Calculated properties

| formula | case | theory | remark | reactive adsorption energy E_ads vs. gas-phase adsorbate (more negative = stronger binding) [eV] |
|---|---|---|---|---|
| HF adsorbed on the clean TiC(100) surface | coverage 0.82 per nm², reacted: split into F (on Ti) and H (on C), 1 F-H bond opened | rev-vdW-DF2 | the same calculation in r2SCAN+rVV10 missed its lab check; other products may be lower | -1.44 |
| CF2 on the bare Ta-terminated θ-TaN(0001) surface | coverage 1.12 per nm², reacted: split into CF (on Ta) and F (on Ta), 1 C-F bond opened | rev-vdW-DF2 | the same calculation in r2SCAN+rVV10 missed its lab check; the surface is metastable, as it has a lower form; other products may be lower | -6.07 |
| MeSH adsorbed on bare Co(0001) | coverage 1.19 per nm², reacted: split into CH3S (on Co) and H (on Co), 1 S-H bond opened | rev-vdW-DF2 | the same calculation in r2SCAN+rVV10 missed its lab check; other products may be lower | -2.15 |
| SiCl4 adsorbed on bare Si(100), with buckled dimers (p(2×2)) | coverage 0.85 per nm², reacted: split into SiCl3 (on Si) and Cl (on Si), 1 Si-Cl bond opened | rev-vdW-DF2//r²SCAN+rVV10 | the same calculation in r2SCAN+rVV10 missed its lab check; other products may be lower | -2.44 |
| InMe3 adsorbed on Ge(100)-(2×1), with one Cl on each dimer atom | coverage 0.78 per nm², reacted: split into InC2H6Cl (with Cl from the surface, unbound) and CH3 (on Ge), 1 In-C bond opened | ωB97M-V//r²SCAN+rVV10 | not checked against measurements; other products may be lower | -2.02 |
| CO2 on amorphous Al2O3 with 7.2 OH/nm² | coverage 0.90 per nm², reacted: CHO3 (with OH from the surface, on Al) | r²SCAN+rVV10 | not checked against measurements; one small patch, and a learned potential made the glass; the surface is metastable, as it has a lower form; other products may be lower | -0.72 |
| AlH3(NMe3) adsorbed on Ru(0001), with a quarter layer of O in hcp hollows (2×2) | coverage 0.99 per nm², reacted: split into AlC3H11N (on O and Ru) and H (on Ru), 1 Al-H bond opened | r²SCAN+rVV10 | not checked against measurements; other products may be lower | -4.21 |
| adsorbed methanol on the bare (110) surface of molybdenum | coverage 0.89 per nm², reacted: split into CH3O (on Mo) and H (on Mo), 1 O-H bond opened | rev-vdW-DF2 | the same calculation in r2SCAN+rVV10 missed its lab check; other products may be lower | -2.41 |
| SiHCl3 adsorbed on bare NiAl(110) | coverage 1.08 per nm², reacted: split into SiHCl2 (on Ni) and Cl (on Al and Ni), 1 Si-Cl bond opened | r²SCAN+rVV10 | this method missed its lab check; other products may be lower | -1.41 |
| SiMe3Cl adsorbed on fluorinated monoclinic HfO2(001), with 7.6 bridging F per nm² | coverage 0.95 per nm², reacted: split into SiC3H9 (on O) and Cl (on Hf), 1 Si-Cl bond opened | RPBE-D3//r²SCAN+rVV10 | not checked against measurements; one of several forms of this termination; the surface is metastable, as it has a lower form; other products may be lower | -0.93 |
| XeF2 on hydroxylated wurtzite ZnO (10-10) with 3.0 on-top OH, 3.0 bridging OH and 3.0 co-adsorbed H2O molecules per nm² | coverage 0.75 per nm², reacted: split into Xe (unbound) and 2 × F (on Zn), 2 Xe-F bonds opened | r²SCAN+rVV10 | not checked against measurements; other products may be lower | -1.92 |
| MeCHO adsorbed on Si0.5Ge0.5(100)-(2×1), with one H on each dimer atom | coverage 0.82 per nm², reacted: C2H5O (with H from the surface, on Si) | RPBE-D3//r²SCAN+rVV10 | not checked against measurements; one random arrangement of the alloy; other products may be lower | -1.52 |